{"compound": "monoclinic Sc₂In₃AlN₆", "space_group": "C2/m", "method": "LDA", "remark": "doubtful: it includes the strain energy of another functional's geometry", "formation energy [eV per atom]": -1.17}
{"compound": "monoclinic KNa₃H₂O₂Cl₂", "space_group": "Pm", "method": "r²SCAN", "formation energy [eV per atom]": -1.69}
{"compound": "rhombohedral CuAl₄Si", "space_group": "R-3m", "method": "r²SCAN", "formation energy [eV per atom]": -0.05}
{"compound": "cubic Ca₂ZrMnO₆", "space_group": "Fm-3m", "method": "SCAN", "remark": "not the ground state; doubtful: it includes the strain energy of another functional's geometry", "formation energy [eV per atom]": -3.11}
{"compound": "K2ZnCdSTe2", "space_group": "Cm", "method": "r2SCAN+D4", "remark": "doubtful: it includes the strain energy of another functional's geometry", "formation energy [eV per atom]": -0.97}
{"compound": "hexagonal WNi₂Al", "space_group": "P6₃/mmc", "method": "r²SCAN", "formation energy [eV per atom]": -0.15}
{"compound": "La2ZnTiO6", "space_group": "R-3", "method": "LDA", "formation energy [eV per atom]": -3.38}
{"compound": "rhombohedral H₄SnNI₃", "space_group": "R3", "method": "rVV10", "remark": "doubtful: it includes the strain energy of another functional's geometry", "formation energy [eV per atom]": -0.59}
{"compound": "ZrSH2", "space_group": "R3m", "method": "HSE", "formation energy [eV per atom]": -1.01}
{"compound": "tetragonal Al₆As₅Sb", "space_group": "P-4m2", "method": "r2SCAN+D3(BJ)-ATM", "formation energy [eV per atom]": -0.53}
{"compound": "V4C3O", "space_group": "Cmmm", "method": "r2SCAN+rVV10", "formation energy [eV per atom]": -1.00}
{"compound": "SrCu3O4", "space_group": "Cmmm", "method": "MACE-MPA-0 (machine-learned potential)", "formation energy [eV per atom]": -1.25}
{"compound": "Ta2Ni2Sn", "space_group": "Cmmm", "method": "RPA@r2SCAN", "formation energy [eV per atom]": -0.16}
{"compound": "trigonal Ga₂AlAsSb₂", "space_group": "P3m1", "method": "GGA-PBEsol", "formation energy [eV per atom]": -0.16}
{"compound": "orthorhombic VHf₂NbC₄", "space_group": "Cmmm", "method": "optPBE-vdW", "remark": "doubtful: it includes the strain energy of another functional's geometry", "formation energy [eV per atom]": -0.75}
{"compound": "tetragonal IrNiCu", "space_group": "I4mm", "method": "r²SCAN", "formation energy [eV per atom]": 0.12}
{"compound": "trigonal HfTi₂S₆", "space_group": "P-31m", "method": "rVV10", "formation energy [eV per atom]": -1.52}
{"compound": "trigonal CsScW₂O₈", "space_group": "P-3m1", "method": "GGA-PBEsol", "formation energy [eV per atom]": -2.55}
{"compound": "Pd2Cd5Ag", "space_group": "Cmmm", "method": "HSE", "formation energy [eV per atom]": -0.32}
{"compound": "monoclinic Sc₂InGaS₆", "space_group": "Pm", "method": "r2SCAN+D3(BJ)", "formation energy [eV per atom]": -1.52}
{"compound": "tetragonal Ta₂SiP", "space_group": "P4mm", "method": "RPA@r2SCAN", "formation energy [eV per atom]": -0.46}
{"compound": "orthorhombic Y₅SbAs₄", "space_group": "Immm", "method": "SCAN", "remark": "doubtful: it includes the strain energy of another functional's geometry", "formation energy [eV per atom]": -1.66}
{"compound": "monoclinic MgZnPoTe", "space_group": "Cc", "method": "GGA-PBEsol", "formation energy [eV per atom]": -0.47}
{"compound": "orthorhombic ScInZr₂C₄", "space_group": "Cmmm", "method": "r²SCAN", "formation energy [eV per atom]": -0.21}
{"compound": "La2CuPtAu2Ge4", "space_group": "C222", "method": "GGA-PBEsol", "formation energy [eV per atom]": -0.69}
{"compound": "tetragonal SrRhCoP₂", "space_group": "I-4m2", "method": "r²SCAN", "formation energy [eV per atom]": -0.92}
{"compound": "orthorhombic Ca₂RhAgGa", "space_group": "Imm2", "method": "GAM", "formation energy [eV per atom]": -0.25}
{"compound": "tetragonal HfTiAl₆", "space_group": "P4/mmm", "method": "AM05", "formation energy [eV per atom]": -0.38}
{"compound": "BaAuCuGe2", "space_group": "I-4m2", "method": "r²SCAN", "formation energy [eV per atom]": -0.42}
{"compound": "rhombohedral Hf₂SnN", "space_group": "R-3m", "method": "HSE", "formation energy [eV per atom]": -0.98}
{"compound": "rhombohedral GaZrCN", "space_group": "R3m", "method": "OFR2", "formation energy [eV per atom]": -0.51}
{"compound": "Cs3TlCl4", "space_group": "I4/mmm", "method": "GGA-PBEsol", "formation energy [eV per atom]": -1.75}